1. zincblende gallium phosphide(110) surface (space group No. 216), 9.7 Å thick: DFT-r2SCAN ionization potential 5.6 eV; vs measured: ionisation energy = 5.98 eV (single crystal, (110) face, 1x1 surface)
2. Bi3SbTe6 (space group No. 8), 2D sheet, 1 layer thick: rVV10 ionization potential 5.5 eV
3. Bi2Sb2S3Te3 (space group C2/m), sheet, 1 layer: HSE06@PBE ionization potential 5.7 eV
4. Pb3S2Se(11-20) surface (space group No. 164), 8.4 Å thick: LAK ionization potential 4.8 eV
5. TlGaTe2 (thallium gallium telluride) (space group No. 140), (101) surface plane, 7.9 Å thick: HSE06@PBE ionization potential 5.0 eV
6. BiSbSeTe2 (space group No. 11), 2D sheet, 2L: PBE+D3(BJ) ionization potential 5.0 eV
7. beta-InGaO3(100) surface, 12.7 Å thick: DFT-PBEsol ionization potential 6.7 eV
8. La3LuO6 (space group Cm), (010) surface, 5.8 Å film: DFT (LDA) (remark: doubtful: the cell's symmetry or starting geometry may have kept it from a lower structure) ionization potential 4.1 eV
9. GaAlTe2, 2D sheet: HSE06@PBE (remark: doubtful) ionization potential 5.5 eV
10. In2AlP2As(11-20) surface (space group No. 156), 8.3 Å thick: DFT (LDA) ionization potential 5.5 eV
11. YAl2N3(110) surface (space group No. 36), 10.0 Å thick: DFT-PBEsol ionization potential 3.8 eV
12. α-germanium(001) surface, 8.5-Å-thick slab passivated with hydrogen: r2SCAN+D3(BJ) ionization potential 5.0 eV
13. SnGe(11-20) surface (space group No. 186), 4.3-Å-thick slab passivated with hydrogen: DFT-r2SCAN ionization potential 5.5 eV
14. GeHfO3, sheet: optB88-vdW ionization potential 5.8 eV
15. MoSSe (space group No. 62), 2D sheet, 3L: r2SCAN+D3(BJ) ionization potential 5.3 eV
16. MgTiO3 (space group C2/m), (001) surface, 6.4 Å film: DFT-r2SCAN ionization potential 7.1 eV
17. PbO (lead(II) oxide) (space group No. 129), 2D sheet, 1 layer thick: rVV10 ionization potential 4.8 eV
18. demicheleite-(I) (BiSI) (space group Pnma), (010) surface, 8.4 Å film: DFT-r2SCAN ionization potential 6.3 eV; vs measured: BiSI (Pnma): ionisation energy = 6.1 eV (approximate; BiOI contamination observed on sample surface)
19. MgO (space group Fm-3m), (001) surface, 6.3 Å film: DFT-PBE ionization potential 5.0 eV; vs measured: MgO (Fm-3m): ionisation energy = 6.7 eV (MIES)
20. wurtzite AlP (space group P63mc), (11-20) surface, 9.7 Å film: PBE0@PBE ionization potential 6.6 eV
21. rutile magnesium fluoride(001) surface, 7.6 Å thick: DFT-r2SCAN ionization potential 8.2 eV
22. α-lead fluoride(001) surface (space group No. 62), 11.7 Å thick: DFT-PBE ionization potential 6.5 eV
23. orthorhombic zinc germanium nitride(100) surface (space group No. 33), 5.4 Å thick: DFT-PBEsol ionization potential 5.7 eV
24. WSSe (space group No. 164), 2D sheet, 1 layer thick: DFT (LDA) (remark: doubtful) ionization potential 6.0 eV
25. CaMoO4 (calcium molybdate), (001) slab, t ≈ 8 Å, outermost O atoms replaced with S: DFT-PBEsol ionization potential 6.5 eV
26. Sc2F3Br3 (space group No. 146), 2D sheet, 3L: PBE0+D3(BJ) (remark: doubtful) ionization potential 5.5 eV
27. InGa4As5 (space group I-4), (100) surface, 4.6 Å film: DFT-PBEsol ionization potential 4.7 eV
28. Ga5PAs2Sb2(11-20) surface (space group No. 160), 4.1 Å thick: DFT-PBEsol ionization potential 5.1 eV
29. CdHgS2(100) surface (space group No. 31), 4.2 Å thick: HSE06@PBE ionization potential 6.5 eV
30. Sn2GeS2Se4, neutral antisite Ge on the Sn sublattice (next to 3 S and 3 Se) in a sheet, 27-atom host supercell: DFT (LDA) (remark: doubtful) ionization potential 5.9 eV
31. Zn3SSe2(11-20) surface (space group No. 156), 8.0 Å thick: DFT-PBE ionization potential 5.8 eV
32. BiSbSe2Te (space group R3m), sheet, 2 layers: r2SCAN+D3(BJ) ionization potential 5.6 eV